Simulation summary

crystal; symmetry; system; theory; theoretical smallest direct gap [eV]; lab value
KCa4AsO3; P-6m2, #187; -3% biaxial strain in the (10-10) plane, other dimensions held; HSE06@PBE; 2.399; -
ordered In0.75Ga0.25Se; P3m1, #156; -1% uniaxial strain along [11-20]; HSE06@PBE; 1.060; -
KBiTi2O6; P4/mmm, #123; at 2.5 GPa; PBE; 2.322; K0.5Bi0.5TiO3 (alloy, P4mm) at ambient pressure: optical gap = 3.01 eV (ceramic, direct-gap Tauc plot, UV-visible Tauc plot)
ordered Mg0.25Zn0.75S0.5Se0.5; P3m1, #156; -; PBE0@PBE; 3.394; -